TaAu3Se4 (P-43m, #215), (110) surface plane by r²SCAN+rVV10 => surface energy γ 0.55 J/m^2
Al3Ni2Mn (P-3m1, #164), (11-20) surface plane by r²SCAN => surface energy γ 1.62 J/m^2
TaTi2O2N3 (Cmcm, #63), (100) surface plane by r²SCAN => surface energy γ 1.14 J/m^2
NaK2As (P63/mmc, #194), (10-10) surface plane by r²SCAN+rVV10 => surface energy γ 0.32 J/m^2
Cr8InCd3AsSe3S12 (P1, #1), (001) surface plane by r²SCAN => surface energy γ 0.74 J/m^2
CaIn2Sb2 (R-3m), (0001) surface by r²SCAN+rVV10 => surface energy γ 0.74 J/m^2
Pd5CoSi2 (P-1, #2), (1-10) surface plane by r²SCAN => surface energy γ 1.57 J/m^2
BeCoW (Imma, #74), (100) surface plane by r²SCAN => surface energy γ 3.29 J/m^2